DFT results

With r2SCAN+rVV10, we obtain for triclinic C11H18INO (P-1, no. 2) an average Bader charge of C of 0.09 e, an average Bader charge of H of 0.11 e, an average Bader charge of O of -1.17 e, an average Bader charge of N of -1.06 e and an average Bader charge of I of -0.71 e.